We ran PBEsol on an YCo2BGe(100) slab (I4mm) (5.6-Å-thick slab) and found that its electronic DOS in a window of about ±0.2 eV centered on the Fermi energy is 0.810 states/eV per atom.
We ran PBEsol on VSnO4 (I4_1md) and found that its polycrystalline transverse sound velocity is 3.960 km s⁻¹ and its Θ_D (elastic) is 594.1 K.
When a neutral oxygen-site vacancy (next to 1 Al, 1 Mn and 1 W) in Al2MnWO8 (Cmmm) (pure-element reservoirs, 48-atom supercell) is calculated with PBEsol, the E_f is 3.12 eV.
We ran PBEsol on MnPd4Ni4 (I4/mmm) and found that its density ρ is 10.49 g/cm³, its mean nearest-neighbor separation is 2.522 angstrom, its lattice constant a is 7.804 angstrom, its lattice parameter c is 3.717 angstrom and its average distance from Ni to its 12 nearest neighbors is 2.596 angstrom.
We ran vdW-DF-cx on a Rh2CuAl3(101) slab (P4/mmm) (11.2-Å-thick slab) (remark: doubtful: it includes the strain energy of another functional's geometry) and found that its E_surf is 2.68 J m-2.
We ran HSE06 on a neutral Ni vacancy in ScNi4Zn (F-43m) (24-atom cell) and found that its electronic DOS in a window of about ±0.4 eV centered on the Fermi energy is 0.453 states/eV per atom.
We ran PBEsol on Nb11ReAl4 (Cc) (far pair) and found that its electronic DOS in a window of about ±0.4 eV centered on the Fermi energy is 1.109 states/eV per atom.
We ran r2SCAN on manganese incorporated on the nickel sublattice (6-fold site) in BaCaNi4Ge2 (P-6m2) (1 of 16 replaced) and found that its substitution energy is 0.32 eV.
We ran r2SCAN+SOC on rhenium incorporated on the silicon sublattice in Co3Si (P6_3/mmc) (1 of 6 replaced) and found that its electronic DOS in a window of about ±0.4 eV centered on the Fermi energy is 1.078 states/eV per atom.
When a neutral Ga-on-La antisite in La2YGaN (P4/mmm) (30-atom cell) is calculated with r2SCAN (remark: doubtful: the cell's symmetry or starting geometry may have kept it from a lower structure), the average displacement of first-nearest-neighbor atoms away from the defect site is 0.081 angstrom and the largest host-atom relaxation distance is 0.290 angstrom.
When neutral carbon in an interstitial position in Sr3LaFe4O12 (Im-3m) (simulation box of 40 atoms) is calculated with HSE06 (remark: doubtful), the total magnetic moment per cell is 38 μB.
When antimony incorporated on the tin sublattice (4-fold site) in MgIr2Sn2 (P2/c) (1 of 12 replaced) is calculated with rMS-RPBEl (remark: doubtful: it includes the strain energy of another functional's geometry), the substitution energy is 0.14 eV.